Calculated properties

Br6Fr2Po (Fm-3m) was studied in r²SCAN+rVV10, where its mean Bader charge on francium atoms equals 0.87 e, its mean Bader charge on polonium atoms equals 1.64 e and its mean Bader charge on bromine atoms equals -0.56 e.

Within DFT (r2SCAN), BaMnCm2S5 (I4/mcm) is found to have an E_form of -2.06 eV atom⁻¹.